Calculated properties

GFN1-xTB (tight binding) predicts that Ti4ZrN4 (space group I4/m) (-3% biaxial strain in the (001) plane) has a cell volume per atom of 10.1 Å^3/atom.
EAM (force field) gives PtCo₂Pd (space group P4mm) (remark: without LO-TO splitting) a highest-frequency Γ mode without LO–TO splitting of 275 1/cm.
r²SCAN0 gives Pb₂MgSn₃Se₆ (space group C2/m) a calculated band gap of 1.50 eV.
As measured, HInO2 (phase not stated) has a band gap of 3.7 eV. DFT-HSE06 gives HInO2 (space group R3m) a calculated band gap of 3.86 eV.
DFT-r2SCAN gives B₂ClBr₅ (space group Pm) a calculated band gap of 4.27 eV.
HSEsol predicts that Hf₂Ti₂O (space group P4/mmm) (+2% uniaxial strain along [110]) has a density of states N(E) averaged over approximately E_F ± 0.2 eV of 0.501 states/eV per atom, a strain energy of 4.740 meV atom⁻¹ and an axial stress under uniaxial loading (tensile positive) of 4.845 GPa.
DFT-PBEsol gives K₂NaAsBr₂Cl₄ (space group I4/mmm) (remark: doubtful: two programs disagree under PBEsol) a harmonic mean of the directional hole effective masses of 2.504 m0.
DFT-PBEsol gives In2GaTe3 (space group P-3m1) (+2% biaxial strain in the (0001) plane, other dimensions held) a density of states N(E) averaged over approximately E_F ± 0.2 eV of 0.402 states/eV per atom, a Drude plasma energy ħω_p averaged over directions of 5.410 eV, an ω_p (basal plane) of 5.419 eV, a directionally averaged resistivity–mean free path product of 15.38 10⁻¹⁶ Ω m², a product of resistivity and electron mean free path in the ab plane of 15.21 10⁻¹⁶ Ω m² and a ρ × λ parallel to the c axis of 15.73 10⁻¹⁶ Ω m².
DFT-PBEsol gives tetragonal SiS2 (space group I-42d) (+2.25% shear strain between [110] and [001]) a static relative permittivity of 7.9.
DFT (LDA) gives Cu2GeTe3 (space group Imm2) a density of states N(E) averaged over approximately E_F ± 0.2 eV of 0.173 states/eV per atom.
HSE12s predicts that ruthenium aluminide (RuAl) (space group P4/mmm) has a density of states N(E) averaged over approximately E_F ± 0.4 eV of 0.624 states/eV per atom.
DFT-r2SCAN gives calcium nitride (Ca₃N₂) (space group P3̄m1) (+1.2% biaxial strain in the (10-10) plane) a min. optical phonon freq. at Γ (imag. as negative) of 117.9 1/cm.